{"formula": "interstitial O near the interface of amorphous HfO2 on amorphous InGaZn4O7", "case": "7.1 Å into the amorphous InGaZn4O7 from interface 1, bonded to 1 In + 1 O + 1 Zn at charge 0, bonded to 1 Ga + 1 In + 1 Zn at charge -2", "xc": "r²SCAN", "remark": "one site in one model; a metastable level in HSE06; the glass itself may hold the carrier; the defect moves or rebonds away from this site; the same calculation in HSE06 missed its lab check", "transition level above valence band of amorphous InGaZn4O7 (0/-1) [eV]": 0.90}
{"formula": "an O vacancy near the interface of amorphous Al2O3 on amorphous InGaZn4O7", "case": "5.0 Å into the amorphous InGaZn4O7 from interface 1, at a site bonded to 1 Ga + 3 Zn", "xc": "r²SCAN", "remark": "one site in one model; a metastable level in HSE06; the glass itself may hold the carrier; includes a wider rearrangement of the stack; the same calculation in HSE06 missed its lab check", "transition level above valence band of amorphous InGaZn4O7 (+1/0) [eV]": 0.35}